According to a hydrogen-like model (on r2SCAN's band mass), $\mathrm{Li_{i}}$ in monoclinic ordered BeSnAs$_{0.5}$P$_{1.5}$ (C2) (remark: a hydrogen-like estimate) has a donor transition level below the conduction band minimum of 0.03 eV and a trap depth of the deepest defect level, relative to the nearest band edge of 0.03 eV.
According to r2SCAN+rVV10, against HSE06's band edges, $\mathrm{Fe_{Zr}}$ in 1T-ZrS$_{2}$ (P$\bar{3}$m1) has a donor transition level below the conduction band minimum of 1.35 eV, an acceptor ionization energy of 0.48 eV and a trap depth of the deepest defect level, relative to the nearest band edge of 0.48 eV.
According to r2SCAN, against HSE06's band edges, $\mathrm{Ni_{i}}$ in wurtzite-stannite Cu$_{2}$HgGeS$_{4}$ has a donor transition level below the conduction band minimum of 0.42 eV and a trap depth of the deepest defect level, relative to the nearest band edge of 0.42 eV.
At the r2SCAN+rVV10, against HSE06's band edges level, $\mathrm{Se_{i}}$ in monoclinic SnSe$_{5}$ (C2/m) shows a donor transition level below the conduction band minimum of 0.12 eV and a trap depth of the deepest defect level, relative to the nearest band edge of 0.12 eV.
At the r2SCAN, against HSE06's band edges level, $\mathrm{Ag_{Al}}$ in tetragonal Al$_{2}$CS (I$\bar{4}$2d) shows a donor transition level below the conduction band minimum of 2.00 eV, an acceptor ionization energy of 1.50 eV, a trap depth of the deepest defect level, relative to the nearest band edge of 1.02 eV, a defect emission peak energy of 1.21 eV and a classical energy barrier to non-radiative capture at the defect of 1.29 eV.
According to r2SCAN+rVV10, against HSE06's band edges, $\mathrm{Li_{i}}$ in monoclinic Ba$_{7}$Bi$_{4}$O (C2/m) has a donor transition level below the conduction band minimum of 0.16 eV and a trap depth of the deepest defect level, relative to the nearest band edge of 0.16 eV.
At the r2SCAN+rVV10, against HSE06's band edges level, interstitial Ni in Ag2CdSiTe2Se2 (C2) shows a donor transition level below the conduction band minimum of 0.81 eV and a trap depth of the deepest defect level, relative to the nearest band edge of 0.52 eV.
At the r2SCAN, against HSE06's band edges level, $\mathrm{Cr_{Si}}$ in HP3-SiS$_{2}$ shows a donor transition level below the conduction band minimum of 3.41 eV, a depth of the deepest Cr level of 2.09 eV and an acceptor ionization energy of 2.12 eV.
According to a hydrogen-like model (on r2SCAN's band mass), $\mathrm{Li_{i}}$ in orthorhombic ordered In$_{0.5}$Al$_{0.5}$N (Pna2$_{1}$) (remark: a hydrogen-like estimate) has a donor transition level below the conduction band minimum of 0.03 eV and a trap depth of the deepest defect level, relative to the nearest band edge of 0.03 eV.
According to r2SCAN, against HSE06's band edges, interstitial K in GaAl3O6 (P-1) has a donor transition level below the conduction band minimum of 1.12 eV and a trap depth of the deepest defect level, relative to the nearest band edge of 1.12 eV.
According to a hydrogen-like model (on r2SCAN's band mass), $\mathrm{Li_{i}}$ in tetragonal CuHg$_{2}$BSe$_{4}$ (I$\bar{4}$) (remark: a hydrogen-like estimate) has a donor transition level below the conduction band minimum of 0.00 eV and a trap depth of the deepest defect level, relative to the nearest band edge of 0.00 eV.
According to a hydrogen-like model (on r2SCAN's band mass), $\mathrm{K_{i}}$ in orthorhombic ordered MgSn$_{0.5}$Ge$_{0.5}$N$_{2}$ (Pmn2$_{1}$) (remark: a hydrogen-like estimate) has a donor transition level below the conduction band minimum of 0.03 eV and a trap depth of the deepest defect level, relative to the nearest band edge of 0.03 eV.
According to r2SCAN, against HSE06's band edges, Mo on Te's site in BaTe2O6 (Cmcm) has a donor transition level below the conduction band minimum of 2.44 eV, an acceptor ionization energy of 2.47 eV and a trap depth of the deepest defect level, relative to the nearest band edge of 0.90 eV.
At the r2SCAN, against HSE06's band edges level, $\mathrm{Ni_{Sn}}$ in orthorhombic Al$_{2}$SnO$_{5}$ (Cmcm) shows a donor transition level below the conduction band minimum of 3.68 eV, an acceptor ionization energy of 1.86 eV and a trap depth of the deepest defect level, relative to the nearest band edge of 1.86 eV.
According to r2SCAN+rVV10, against HSE06's band edges, interstitial S in PbS (Cmcm) has a donor transition level below the conduction band minimum of 1.33 eV and a trap depth of the deepest defect level, relative to the nearest band edge of 0.29 eV.
According to r2SCAN, against HSE06's band edges, $\mathrm{Fe_{Ge}}$ in chalcopyrite-type ZnGeP$_{2}$ has a donor transition level below the conduction band minimum of 1.73 eV, an acceptor ionization energy of 0.48 eV, a trap depth of the deepest defect level, relative to the nearest band edge of 0.56 eV, a defect emission peak energy of 1.25 eV and a classical energy barrier to non-radiative capture at the defect of 5.08 eV.